DFT results

ωB97M-V/SMD//B3LYP-D4 predicts that the first transition state in the aqueous cleavage of the Si-B bond of SiF3-BH3⁻ (a cluster model of boron-doped silicon) by OH⁻ (3 further explicit waters, etchant at 1 mol/L, associative path; at this point: Si-O forms) (remark: continuum solvation is poor at so high a charge) has a Wiberg bond order between the central Si and the leaving B of 0.99, an IAO atomic charge at the Si centre of 1.73 e, a net atomic charge of the leaving B from IAO population analysis of -0.82 e and a Si-O Wiberg bond order (forming bond) of 0.12.

ωB97M-V/SMD//B3LYP-D4 gives the transition state in the aqueous oxidation of the Si-B bond of SiH2(OH)-BH3⁻ (a cluster model of boron-doped silicon) by H2O2 with HF (3 further explicit waters, etchant at 1 mol/L, its parts already together, one-step oxidation; at this point: Si-O forms, B-O forms, Si-B breaks, O-O breaks and H transfer) (remark: probably too high, as this functional overestimates saddles with a long O-O bond) a Wiberg bond order between the central Si and the leaving B of 0.80, an IAO atomic charge at the Si centre of 1.00 e, a net atomic charge of the leaving B from IAO population analysis of -0.61 e and a Si-O Wiberg bond order (forming bond) of 0.28.